Simulation summary

We ran DFT (PBEsol) on AlNiScO₄ (space group Imma, #74) (remark: not the ground state) and found that its highest spin magnetic moment among all atomic sites is 1.550 Bohr magnetons.

We ran r2SCAN meta-GGA on SnMnCa₂Se₄ (space group P2/m, #10) and found that its highest spin magnetic moment among all atomic sites is 4.642 Bohr magnetons.

We ran r2SCAN meta-GGA on H₄CrO₂Cl₂ (space group C2/m, #12) (remark: not the ground state) and found that its highest spin magnetic moment among all atomic sites is 3.303 Bohr magnetons.

We ran r2SCAN meta-GGA on a Hf_Y center in YNaPO₄F (space group C2/m, #12) (site fraction 1/4) (remark: doubtful: differences from other cells or methods may come from unequal k-meshes, smearings or other settings) and found that its highest spin magnetic moment among all atomic sites is 0.504 Bohr magnetons.

We ran SCAN+rVV10 on FeMn₂C₆N₆ (space group P3̄1m, #162) and found that its highest spin magnetic moment among all atomic sites is 4.429 Bohr magnetons.

When InGd₃O₆ (space group R3̄, #148) is calculated with DFT (PBEsol), the highest spin magnetic moment among all atomic sites is 6.846 Bohr magnetons.

We ran r2SCAN meta-GGA on Mo substituting for Sn in Cu2ZnSnS4 (space group I-4) (1 in 5) (remark: doubtful) and found that its highest spin magnetic moment among all atomic sites is 1.310 Bohr magnetons.

We ran r2SCAN meta-GGA on MnTl₂SiSe₄ (space group I4̄2m, #121) (remark: not the ground state) and found that its highest spin magnetic moment among all atomic sites is 4.459 Bohr magnetons.